optB88-vdW//r2SCAN+rVV10 predicts that an inhibitor layer of dichlorodimethylsilane (bound by SiMe2Cl2 → SiC2H6Cl* + Cl*) on TiN (100), bare (1.78 nm² supercell) (remark: r2SCAN+rVV10 missed its lab check on layers' densities and losses; its electronic state is in doubt) has a saturated surface coverage, with filling stopped when sites run out or the energy gain per further molecule is more than 0.5 eV below that of the first of 1.7 molecules per nm².
collision-limit rate theory on CCSD(T)//ωB97X-D3(BJ) gives the ligand-exchange pathway from TaBr5 + AlCl3 to TaBr4Cl + AlBrCl2 in the gas phase (remark: not checked against measurements; no saddle was found, and the real rate may be far lower) an upper bound on log10(k∞/cm³ molecule⁻¹ s⁻¹) at 100 °C of -9.7, an upper bound on log10(k∞/cm³ molecule⁻¹ s⁻¹) at 200 °C of -9.7, an upper bound on log10(k∞/cm³ molecule⁻¹ s⁻¹) at 300 °C of -9.6 and an upper bound on log10(k∞/cm³ molecule⁻¹ s⁻¹) at 400 °C of -9.6.